non-crystalline ZrO2, reaction Zr-O + H2S → Zr-SH + H-O of one molecule with one Zr-O bond, in the product state for one representative 2.04 Å Zr–O bond, attacked Zr initially coordinated by 6 O, leaving O by 3 Zr at 106° and 142° to that bond
functional: r2SCAN+rVV10
remark: a learned potential made the glass; other bonds change too; the attacked bond doesn't fully break
distance between the attacked Zr and the leaving O: 2.20 angstrom
interatomic distance from the attacked Zr center to the S of the reacting molecule: 3.00 angstrom
distance between the attacking molecule's sulfur and the transferring hydrogen: 3.96 angstrom
leaving O–transferred H separation: 1.00 angstrom